{"formula": "β-Si₃N₄(0001) with surface group densities of 6.0 nm⁻² for NH₂ and 6.0 nm⁻² for NH", "case": "etch step (*N)ZrF3 + H2O(g) → *NH + ZrF3(OH)(g) (H2O breaking the last Zr-N back bond; once the site has reacted with 2 HF; Zr in place of the reacting Si atom; the site also has a dative bond to *NH2), 1.50 nm² supercell", "xc": "transition-state theory on HSE06-D3(BJ)//r²SCAN+rVV10 with a ωB97M-V cluster correction", "remark": "r2SCAN+rVV10 missed its lab check on barriers; the products lie above the transition state", "log10 of the rate of crossing the barrier in s⁻¹ (from the gas at 1 Torr, per free site, 25 °C)": -2.1, "log10 of the rate of crossing the barrier in s⁻¹ (from the gas at 1 Torr, per free site, 250 °C)": -0.7, "log10 of the rate of crossing the barrier in s⁻¹ (from the gas at 1 Torr, per free site, 600 °C)": 0.1, "log10 of the rate constant of crossing the barrier in s⁻¹ (from the adsorbed state, 25 °C)": 1.7, "log10 of the rate constant of crossing the barrier in s⁻¹ (from the adsorbed state, 250 °C)": 6.3, "log10 of the rate constant of crossing the barrier in s⁻¹ (from the adsorbed state, 600 °C)": 8.7}
{"formula": "InGaZnO4", "sg": "P2/m", "case": "Pt on Ga's site, with its cations ordered, in its lowest form at each charge", "xc": "HSE06", "remark": "not checked against measurements", "transition level above valence band (0/-1) [eV]": 2.44, "pressure coefficient of the transition level's height above the valence band (0/-1) [meV/GPa]": 10, "pressure coefficient of the transition level's depth below the conduction band (0/-1) [meV/GPa]": 13}
{"formula": "amorphous SiO2 of low density", "case": "reaction Si-O + HF → Si-F + H-O of one molecule with one Si-O bond, at one 1.61 Å bond picked for a low transition state, with the attacked Si bonded to 4 O, and the leaving O to 2 Si at an angle of 125° to the bond, with the molecule beside it, before it reacts", "xc": "r²SCAN+rVV10", "remark": "the glass is a bond-switching model", "distance from the attacked Si to the leaving O [Å]": 1.63, "distance from the attacked Si to the molecule's F [Å]": 3.36, "distance from the molecule's F to the transferred H [Å]": 0.94, "distance from the leaving O to the transferred H [Å]": 1.75}
{"formula": "gas-phase dissociation InCl2(OPh)⁺ → InCl2⁺ + OPh", "xc": "ωB97M-V//ωB97X-D3(BJ)", "remark": "not checked against measurements", "dissociation energy at 0 K [eV]": 2.41}
{"formula": "a-AlN", "case": "reaction Al-N + H2 → Al-H + H-N of one molecule with one Al-N bond, for one 1.9 Å bond chosen as representative, with 4 N around the Al under attack and 4 Al around the leaving N, at 112°, 116° and 121° to the bond", "xc": "rev-vdW-DF2 on r²SCAN+rVV10 geometries", "remark": "the same calculation in r2SCAN+rVV10 missed its lab check on reaction energies; a learned potential made the glass; other bonds change too; the search is unsure in glasses with a metal; the attacked bond doesn't fully break", "reaction energy (from the free gas and the empty glass, negative if favourable) [eV]": 0.70}
{"formula": "diamond cubic Si", "sg": "Fd-3m", "case": "C on Si's site next to Pt on Si's site, charge -1, spin 1/2, about Cs symmetry, nucleus: Si with 4 Si at 2.35 to 2.37 Å, 6.02 Å from the atom with the most spin, mean of 2 alike", "xc": "HSE06", "remark": "the isotropic part lacks core polarization", "principal ²⁹Si hyperfine value (smallest in size) [MHz]": -27.0, "principal ²⁹Si hyperfine value (middle in size) [MHz]": -27.6, "principal ²⁹Si hyperfine value (largest in size) [MHz]": -38.3}
{"formula": "reaction Pt(cyclo[C(CH2)CHCHCHCH])* → Pt* + cyclo[C(CH2)CHCHCHCH]* on Si-terminated PtSi(011) (axes b < a < c)", "xc": "harmonic transition-state theory on optB88-vdW//rev-vdW-DF2", "remark": "the same calculation in rev-vdW-DF2 missed its lab check on barriers; the saddle has no imaginary mode on a rigid slab", "log10 of the forward rate constant in s⁻¹ (200 °C)": 7.3, "log10 of the forward rate constant in s⁻¹ (300 °C)": 8.2, "log10 of the forward rate constant in s⁻¹ (400 °C)": 8.9, "log10 of the backward rate constant in s⁻¹ (300 °C, per site at unit coverages)": 12.3}
{"formula": "organosilicate glass (SiCOH) with 25% of its bridges as Si-CH₂-Si (Si₃₂C₁₆O₄₈H₃₂ model)", "case": "one N2 molecule, TS, one cell's bottleneck, 12 Si/3 C/9 O ring, center 1.72 Å from nearest pristine-glass atom, min. contact 2.23 Å (N–H)", "xc": "r²SCAN+rVV10", "remark": "the glass is a bond-switching model", "harmonic wavenumber of the guest with the glass held still (highest mode) [cm-1]": 2490, "harmonic wavenumber of the guest with the glass held still (2nd highest mode) [cm-1]": 210, "harmonic wavenumber of the guest with the glass held still (3rd highest mode) [cm-1]": 160, "harmonic wavenumber of the guest with the glass held still (4th highest mode) [cm-1]": 100, "harmonic wavenumber of the guest with the glass held still (5th highest mode) [cm-1]": 50}
{"formula": "gaseous BCl2(OSiMe3)⁻", "case": "doublet, anion of: dichloro(trimethylsiloxy)borane", "xc": "ωB97X-D3(BJ)", "remark": "the ion is at best metastable", "Hirshfeld spin population on the trimethylsiloxo ligand": 0.10}
{"formula": "monoclinic HfO2", "sg": "P21/c", "case": "Zr on Hf's site next to a vacancy of O, on the O site with 4 Hf neighbours at a mean 2.20 Å, net spin 1 μB at charge +1 and 0 μB at charge 0, in a metastable form at charge +1", "xc": "HSE06", "remark": "the host also self-traps holes; such values missed their lab check", "emission width at 0 K (hole capture at charge 0) [eV]": 0.49}
{"formula": "TiN(100) (clean surface)", "case": "reaction RuO4 → RuO3* + O* at a full inhibitor layer of pivalic acid (bound by tBuCOOH → C5H9O2* + ½ H2; 3.9 per nm²), cell footprint 1.78 nm², gas pressure set to 10 Pa", "xc": "transition-state theory on rev-vdW-DF2//r²SCAN+rVV10", "remark": "not checked against measurements; each molecule is taken to wait as the bound ion; from a constrained structure, not a true saddle; its electronic state is in doubt; the adsorbed precursor is ionized, so this holds only at about one per cell; the reference layer relaxed to a lower form; the top may be a constrained point on the way into the layer; with estimated vibrations", "Arrhenius activation energy of the reaction from the adsorbed state (250 °C) [eV]": 1.63, "log10 of the rate constant of the reaction from the adsorbed state in s⁻¹ (250 °C)": -3.7}
{"formula": "gas-phase ion-pair formation e⁻ + MoO2EtCl → MoO2Et⁺ + Cl⁻ + e⁻", "xc": "ωB97M-V//ωB97X-D3(BJ)", "remark": "not checked against measurements", "thermochemical threshold energy at 0 K [eV]": 8.90}
{"formula": "hydroxylated m-ZrO₂(1̄11) slab carrying 4.5 bridging OH per nm²", "case": "reaction O-[C3H9Si]* + Zr(NMe2)4 → O-Zr(NMe2)3* + [C3H9Si]NMe2 (Zr(NMe2)4 = tetrakis(dimethylamido)zirconium) at a full inhibitor layer of (dimethylamino)trimethylsilane (bound by SiMe3(NMe2) + H* → SiC3H9* + C2H7N; 3.0 per nm²), cell footprint 1.33 nm², gas pressure set to 10 Pa", "xc": "transition-state theory on optB88-vdW//r²SCAN+rVV10", "remark": "not checked against measurements; a higher saddle may lie on the way; from a constrained structure, not a true saddle; with estimated vibrations", "log10 of the rate constant of the reaction from the adsorbed state in s⁻¹ (250 °C)": -28.9}
{"formula": "layered hexagonal (held flat) GaN with Mg on 8.33% of the cation sites and Hf on 8.33% of the cation sites", "case": "stress-free, one quasi-random Ga40Mg4Hf4N48 cell", "xc": "PBEsol", "remark": "not checked against measurements", "lattice constant a [Å]": 3.367, "lattice constant c [Å]": 4.657}
{"formula": "reaction CH₃NH* → CH₃* + NH* on Si-terminated IrSi(011) (axes b < a < c)", "xc": "harmonic transition-state theory on rev-vdW-DF2", "remark": "this method missed its lab check on barriers", "log10 of the forward rate constant in s⁻¹ (200 °C)": -14.7, "log10 of the forward rate constant in s⁻¹ (300 °C)": -9.8, "log10 of the forward rate constant in s⁻¹ (400 °C)": -6.4, "log10 of the backward rate constant in s⁻¹ (300 °C, per site at unit coverages)": -7.1}
{"formula": "OH-terminated amorphous Al₂O₃ (7.2 OH nm⁻²)", "case": "reaction O-H* + MoO2Cl2 → O-MoO2Cl* + HCl at a full inhibitor layer of aniline (bound by aniline + OH* → C6H6N* + H2O; 4.5 per nm²), cell footprint 1.11 nm², gas pressure set to 10 Pa", "xc": "transition-state theory on rev-vdW-DF2//r²SCAN+rVV10", "remark": "not checked against measurements; an unconfirmed saddle; one patch of a glass that a learned potential made; the slab has a lower form; with estimated vibrations", "log10 of the rate constant of the reaction from the adsorbed state in s⁻¹ (400 °C)": -2.2}